DFT results

compound; space group; method; ΔE_f [eV per atom]
Sn2Te5Zn3; C2/m; PBEsol; -0.20
NOV; I4_1md; r2SCAN+rVV10; -1.57